crystal & symmetry & system & functional & result & experimental value \\
\hline
Ti7Sb & Im-3m & - & PBE & density 5.39 g/cm³; energy above competing phases 95 meV/atom; cohesive energy 5.05 eV/atom; states at Fermi level 1.97 per eV per atom & - \\
Fe7NiN2 & Amm2 & - & r²SCAN & density 7.47 g/cm³; energy above competing phases 29 meV/atom; cohesive energy 4.75 eV/atom; states at Fermi level 0.56 per eV per atom & - \\
MgCo$_{2}$NiB$_{2}$ & P6$_{2}$22, hexagonal & - & r²SCAN & density 6.35 g/cm³; cohesive energy 4.97 eV/atom; states at Fermi level 0.614 per eV per atom & - \\
GdSBr & P21/c & - & r2SCAN+D3 & density 5.68 g/cm³; energy above competing phases -9 meV/atom & density = 5.62 g/cm³ (monoclinic, X-ray density) \\
CsPt$_{3}$In$_{4}$ & P4/mmm, tetragonal & spin-unpolarized & r²SCAN & density 9.22 g/cm³; cohesive energy 3.84 eV/atom; states at Fermi level 0.44 per eV per atom & - \\
TaOF3 & R3m & - & r2SCAN+rVV10 & density 5.19 g/cm³; energy above competing phases 69 meV/atom; cohesive energy 6.14 eV/atom & - \\
Ca3CuO2F4 & P4/mmm & - & r²SCAN & density 3.82 g/cm³; energy above competing phases 5 meV/atom; cohesive energy 5.28 eV/atom & - \\
Pd$_{3}$Pb$_{2}$Te & Cmcm, orthorhombic & - & r²SCAN & density 10.86 g/cm³; energy above competing phases 34 meV/atom; cohesive energy 3.71 eV/atom; states at Fermi level 0.44 per eV per atom & - \\
CrVO$_{3}$ & R$\bar{3}$, rhombohedral & - & PBE & density 5.08 g/cm³; energy above competing phases 14 meV/atom; cohesive energy 5.89 eV/atom; states at Fermi level 0.38 per eV per atom & - \\
K$_{2}$Ag$_{2}$SnS$_{4}$ & Fddd, orthorhombic & - & r2SCAN+rVV10 & density 3.91 g/cm³; energy above competing phases -3 meV/atom; cohesive energy 3.45 eV/atom & K2Ag2SnS4 (orthorhombic): density = 3.954 g/cm³ (calculated from X-ray cell) \\
BaRu$_{2}$B$_{2}$ & I4/mmm, tetragonal & - & r²SCAN & density 6.63 g/cm³; cohesive energy 5.77 eV/atom; states at Fermi level 0.48 per eV per atom & - \\
NaTaO$_{3}$ & R$\bar{3}$, rhombohedral & - & r²SCAN & density 6.53 g/cm³; energy above competing phases 28 meV/atom; cohesive energy 6.38 eV/atom & NaTaO3 (Pnma): density = 7.127 g/cm³ (single crystal) \\